First-principles data

Within rev-vdW-DF2, Ni(CH2CHCH2) adsorbed on the Ni/Si-terminated NiSi(111) surface is found to have a minimum adsorbate–surface Ni–Si distance of 2.18 Å, a shortest bond from adsorbate Ni to surface Ni of 2.76 Å, a minimum adsorbate–surface C–Si distance of 1.95 Å, a maximum Ni–C bond distance in the adsorbate of 2.30 Å, a maximum C–H bond distance in the adsorbate of 1.10 Å and a d_max(C-C) within the adsorbate of 1.50 Å.
Within rev-vdW-DF2, Ni(CH3N(CH3)CHCH(CH3)O)(dmap) adsorbed on Si-terminated NiSi2(111) (dmap: 1-dimethylamino-2-propoxide) is found to have a minimum adsorbate–surface Ni–Si distance of 2.20 Å, a shortest bond from adsorbate Ni to surface Ni of 2.55 Å, a minimum adsorbate–surface O–Si distance of 1.68 Å, a minimum adsorbate–surface N–Si distance of 2.05 Å, a d_max(C-C) within the adsorbate of 1.54 Å and a maximum C–O bond distance in the adsorbate of 1.46 Å.
Within rev-vdW-DF2, Ni(CH3N(CH3)CH2CHN(CH3)CH3)Cl2 adsorbed on Ni-terminated δ-Ni2Si(100) (axes b < a < c) (remark: some starts fell apart, so it may be short-lived) is found to have a minimum adsorbate–surface Ni–Si distance of 2.24 Å, a shortest bond from adsorbate Ni to surface Ni of 2.65 Å, a minimum adsorbate–surface C–Ni distance of 2.00 Å, a minimum adsorbate–surface N–Ni distance of 2.03 Å, a minimum adsorbate–surface Cl–Ni distance of 2.28 Å and a Ni-N bond length of the adsorbed species of 2.18 Å.